Computed values

[harmonic transition-state theory on RPBE//rev-vdW-DF2] reaction Ti(CH3CH(CH3)O)(NH)* → Ti(CH3CH(CH3)O)N* + H* on N/Ti-terminated TiN(100) (remark: the barrier may be too low, as DFT didn't follow the whole path): log10 of the forward rate constant in s⁻¹ (200 °C) = 3.1, log10 of the forward rate constant in s⁻¹ (300 °C) = 4.7, log10 of the forward rate constant in s⁻¹ (400 °C) = 5.9, log10 of the backward rate constant in s⁻¹ (300 °C, per site at unit coverages) = 12.4
[PBEsol] CoSi2 (space group Fm-3m), CaF2-type, under uniaxial tensile stress along [111] (remark: not checked against measurements; in r2SCAN an instability sets in before the peak): engineering tensile strain at the peak stress = 30 %
[transition-state theory on r2SCAN+rVV10] a-Si3N4 surface bearing 4.3 NH2 groups and 4.3 NH groups per nm², reaction NH2* + BuSH → SBu* + NH3 (BuSH = butanethiol), A = 1.16 nm², P = 10 Pa (remark: this method missed its lab check on sticking probabilities; its edge-sharing tetrahedra may be unusually reactive; one patch of a glass that a learned potential made; the slab has a lower form): log10 of the net rate per site in s⁻¹, ignoring competing reactions (150 °C) = -6.6, log10 of the net rate per site in s⁻¹, ignoring competing reactions (250 °C) = -5.7, log10 of the net rate per site in s⁻¹, ignoring competing reactions (350 °C) = -5.0, log10 of the net rate per site in s⁻¹, ignoring competing reactions (450 °C) = -4.5
[r2SCAN with HSE06 band edges + a polaron self-interaction correction] CaF2 (space group Fm-3m), Na_Ca defect (remark: the host's gap may be too narrow; this method missed its lab check): transition level above valence band (0/-1) = 2.62 eV, transition level below conduction band (0/-1) = 6.83 eV